Calculated properties

formula & symmetry & method & result \\
\hline
CaMg4Au2 & P42/mnm & r2SCAN & imaginary part of the interband dielectric function at 0.5 eV 67; imaginary part of the interband dielectric function at 0.75 eV 81; imaginary part of the interband dielectric function at 1 eV 57; imaginary part of the interband dielectric function at 1.25 eV 30; imaginary part of the interband dielectric function at 1.5 eV 26; imaginary part of the interband dielectric function at 2 eV 14 \\
Pt3In & P63/mmc & r2SCAN & imaginary part of the interband dielectric function at 3 eV 13; imaginary part of the interband dielectric function at 5 eV 5.3 \\
Ti & Fmmm & r2SCAN & imaginary part of the interband dielectric function at 3 eV 16; imaginary part of the interband dielectric function at 5 eV 5.7 \\
Y3Cu2Zn9 & Immm & r2SCAN & imaginary part of the interband dielectric function at 3 eV 9.1; imaginary part of the interband dielectric function at 5 eV 7.7 \\